Calculated properties

We ran PBEsol on a Va_{Ta}[0] center in TiTaRu2 [P4/mmm] (cell size N_atoms = 32) and found that its mean radial displacement of the defect's first coordination shell (positive outward) is -0.019 Å and its maximum host-atom displacement is 0.108 Å.

When a neutral Mo vacancy (site 2 of 2) in MoAs [P63/mmc] (32-atom cell) is calculated with r²SCAN, the mean radial displacement of the defect's first coordination shell (positive outward) is -0.075 Å and the maximum host-atom displacement is 0.076 Å.

When a Mg_{Zn}[0] center in MgZnO2 [R-3m] (+2.4% equibiaxial strain in (0001) ∥ cubic {111}, supercell size: 28 atoms) is calculated with PBEsol, the mean radial displacement of the defect's first coordination shell (positive outward) is -0.020 Å and the maximum host-atom displacement is 0.022 Å.

We ran PBE+D3(BJ) on a neutral Sn vacancy in TiSnSe4 [P-3m1] (24-atom cell) and found that its mean radial displacement of the defect's first coordination shell (positive outward) is -0.235 Å and its maximum host-atom displacement is 1.271 Å.

When a Pb_{Te}[0] center (site 2 of 2) in Pb5SeTe4 [I4/mmm] (cell size N_atoms = 30) is calculated with PBEsol, the mean radial displacement of the defect's first coordination shell (positive outward) is -0.005 Å and the maximum host-atom displacement is 0.206 Å.

We ran PBEsol on a Va_{In}[0] center (site 3 of 3) in ScIn3Al2N6 [P3m1] (cell size N_atoms = 36) and found that its mean radial displacement of the defect's first coordination shell (positive outward) is 0.152 Å and its maximum host-atom displacement is 0.271 Å.

We ran r²SCAN on a Sc_{Y}[0] center (site 2 of 3) in Y3Sc2AlN6 [P3m1] (cell size N_atoms = 36) and found that its mean radial displacement of the defect's first coordination shell (positive outward) is -0.068 Å and its maximum host-atom displacement is 0.072 Å.

When a Va_{Te}[0] center (site 3 of 6) in Mo4SSeTe6 [Pm] (cell size N_atoms = 24) is calculated with rev-vdW-DF2, the mean radial displacement of the defect's first coordination shell (positive outward) is -0.041 Å and the maximum host-atom displacement is 0.083 Å.

We ran PBE on a Va_{Ti}[0] center (5-fold site) in Ba2YTi3O8 [P4/mmm] (cell size N_atoms = 28) and found that its mean radial displacement of the defect's first coordination shell (positive outward) is 0.173 Å and its maximum host-atom displacement is 0.220 Å.

When a Va_{Ti}[0] center in TiWAl6 [P4/mmm] (cell size N_atoms = 32) is calculated with PBE, the mean radial displacement of the defect's first coordination shell (positive outward) is -0.019 Å and the maximum host-atom displacement is 0.122 Å.

We ran r²SCAN on a Va_{N}[0] center (next to 2 In, 1 Sc and 3 Y) in Y2ScInN4 [I-4m2] (cell size N_atoms = 32) and found that its mean radial displacement of the defect's first coordination shell (positive outward) is 0.030 Å and its maximum host-atom displacement is 0.137 Å.

We ran PBE+D3(BJ) on a Va_{Se}[0] center in W2S3Se [P3m1] (cell size N_atoms = 24) and found that its mean radial displacement of the defect's first coordination shell (positive outward) is -0.065 Å and its maximum host-atom displacement is 0.082 Å.

We ran r²SCAN on a Va_{N}[0] center (site 2 of 6) in ScInN2 [Pmm2] (cell size N_atoms = 24) and found that its mean radial displacement of the defect's first coordination shell (positive outward) is 0.046 Å and its maximum host-atom displacement is 0.120 Å.

When a Va_{Ag}[0] center (site 2 of 4) in Ag9In2Sn [P2/m] (cell size N_atoms = 24) is calculated with PBEsol, the mean radial displacement of the defect's first coordination shell (positive outward) is -0.035 Å and the maximum host-atom displacement is 0.127 Å.

When a Va_{Zr}[0] center in rocksalt ZrN [Fm-3m] (cell size N_atoms = 54) is calculated with PBE, the mean radial displacement of the defect's first coordination shell (positive outward) is 0.085 Å and the maximum host-atom displacement is 0.085 Å.

We ran PBEsol on a Va_{Al}[0] center (site 1 of 2) in Al3BN4 [P-42m] (32-atom supercell at +2.4% (001) epitaxial strain) and found that its mean radial displacement of the defect's first coordination shell (positive outward) is 0.183 Å and its maximum host-atom displacement is 0.204 Å.

When a neutral Pt-on-Ti antisite in ZrTiPt2Sn2 [R3m] (24-atom cell) is calculated with r²SCAN, the mean radial displacement of the defect's first coordination shell (positive outward) is 0.056 Å and the maximum host-atom displacement is 0.059 Å.

We ran rev-vdW-DF2 on a Va_{O}[0] center (site 4 of 6) in MgSnO2 [Pm] (cell size N_atoms = 24) and found that its mean radial displacement of the defect's first coordination shell (positive outward) is -0.047 Å and its maximum host-atom displacement is 0.310 Å.

When a Va_{Pd}[0] center in PdAu3 [I4/mmm] (cell size N_atoms = 32) is calculated with PBEsol, the mean radial displacement of the defect's first coordination shell (positive outward) is -0.033 Å and the maximum host-atom displacement is 0.035 Å.

When a neutral As vacancy in zinc-blende GaAs [F-43m] (32-atom cell) is calculated with PBEsol, the mean radial displacement of the defect's first coordination shell (positive outward) is -0.267 Å and the maximum host-atom displacement is 0.267 Å.

We ran PBE on a Sn_{Si}[0] center (site 1 of 2) in Sn3GeSi2N8 [Pm] (cell size N_atoms = 28) and found that its mean radial displacement of the defect's first coordination shell (positive outward) is 0.221 Å and its maximum host-atom displacement is 0.352 Å.

When a Va_{C}[0] center in Si3C [P-4m2] (cell size N_atoms = 32) is calculated with PBE, the mean radial displacement of the defect's first coordination shell (positive outward) is -0.070 Å and the maximum host-atom displacement is 0.328 Å.

We ran PBEsol on a Va_{Mo}[0] center (site 2 of 2) in MoN [P63/mmc] (cell size N_atoms = 32) and found that its mean radial displacement of the defect's first coordination shell (positive outward) is 0.005 Å and its maximum host-atom displacement is 0.091 Å.

We ran rev-vdW-DF2 on a Mo_{S}[0] center (next to 3 Mo) in TiMoS4 [P-6m2] (cell size N_atoms = 24) and found that its mean radial displacement of the defect's first coordination shell (positive outward) is -0.160 Å and its maximum host-atom displacement is 0.277 Å.

When a neutral P-on-Al antisite (next to 2 As and 2 P) in Al5P4As [Cm] (30-atom cell) is calculated with r²SCAN, the mean radial displacement of the defect's first coordination shell (positive outward) is 0.057 Å and the maximum host-atom displacement is 0.099 Å.

We ran PBE+D3(BJ) on a Va_{Se}[0] center in ZrTiS2Se2 [P-3m1] (cell size N_atoms = 24) and found that its mean radial displacement of the defect's first coordination shell (positive outward) is 0.191 Å and its maximum host-atom displacement is 0.199 Å.

When a neutral Hf vacancy (next to 5 C and 1 N) in TiHf2C2N [I4mm] (30-atom cell) is calculated with r²SCAN, the mean radial displacement of the defect's first coordination shell (positive outward) is 0.072 Å and the maximum host-atom displacement is 0.153 Å.

When a Va_{Ga}[0] center (site 1 of 3) in InGa3AlN5 [Cm] (cell size N_atoms = 30) is calculated with PBE, the mean radial displacement of the defect's first coordination shell (positive outward) is 0.226 Å and the maximum host-atom displacement is 0.269 Å.

When a Va_{Si}[0] center (next to 4 Mo, 5 Si and 1 W) in NbWMoSi6 [I4mm] (cell size N_atoms = 36) is calculated with PBE, the mean radial displacement of the defect's first coordination shell (positive outward) is -0.020 Å and the maximum host-atom displacement is 0.140 Å.

When a Va_{Cd}[0] center in CdIn2Se4 [P-42m] (cell size N_atoms = 28) is calculated with PBE, the mean radial displacement of the defect's first coordination shell (positive outward) is -0.519 Å and the maximum host-atom displacement is 0.738 Å.

When a Va_{Zr}[0] center in Zr2Ir [I4/mcm] (cell size N_atoms = 24) is calculated with r²SCAN, the mean radial displacement of the defect's first coordination shell (positive outward) is -0.001 Å and the maximum host-atom displacement is 0.215 Å.

We ran PBE on a neutral Pb vacancy in SnPbSi6 [R3m] (32-atom cell) and found that its mean radial displacement of the defect's first coordination shell (positive outward) is -0.570 Å and its maximum host-atom displacement is 1.366 Å.